First-principles data

Calculations on Ir(hfac)(CO)2 adsorbed on Ir(111) precovered with 15.5 Zn per nm² (1.61 nm² cell, hfac: hexafluoroacetylacetonate) with rev-vdW-DF2 yield a longest C-F bond length within the adsorbate of 1.37 Å.